formula  system  method  remark  result
*Ti(C<sub>2</sub>H<sub>5</sub>)Cl<sub>3</sub> → *TiCl<sub>3</sub> + *C<sub>2</sub>H<sub>5</sub> on the Al-terminated (110) facet of Al<sub>3</sub>Ti  -  harmonic transition-state theory on rev-vdW-DF2  this method missed its lab check on barriers  log10 of the forward rate coefficient in s⁻¹ at 200 °C 7.2; log10 of the forward rate coefficient in s⁻¹ at 300 °C 8.4; log10 of the forward rate coefficient in s⁻¹ at 400 °C 9.3; log10 k<sub>b</sub> (s⁻¹ per site, unit coverages) at 300 °C 9.8
bromellite (BeO)  Sb on the Be site, defects of charge +1 at 1×10²⁰ cm⁻³, no scattering by free electrons or holes, mean over crystal directions  r²SCAN + T-matrix and Boltzmann transport  this method missed its lab check on dopants that give free carriers; the defect's scattering is probably a little low  κ<sub>lat</sub>(200 K) 109 W/mK; κ<sub>lat</sub>(400 K) 96.1 W/mK; κ<sub>lat</sub>(600 K) 75.4 W/mK
gaseous SnF3(OH2)  name: aquatrifluorotin  ωB97M-V//ωB97X-D3(BJ)  not checked against measurements  AEA (anion consists of loosely bound fragments) 4.17 eV
the gas-phase reaction AlMe2(OiPr) + HF → AlMe2F + iPrOH  -  PBE0-D3(BJ)  -  magnitude of the imaginary frequency at the transition state 60 cm⁻¹; breaking F-H bond length in the transition state 0.958 Å; breaking Al-O bond length in the transition state 1.735 Å; R<sub>TS</sub>(O-H) for bond formation 1.587 Å; R<sub>TS</sub>(Al-F) for bond formation 2.899 Å